Hf2VTe6 (space group P-1), point defect Cr_V, 1/4 substitution / HSE06 hybrid DFT (remark: doubtful: it includes the strain energy of another functional's geometry) / substitution energy 0.71 eV
Rh4SiP (space group R-3m), point defect S_P, 1/4 substitution / BEEF-vdW (remark: doubtful) / substitution energy 1.25 eV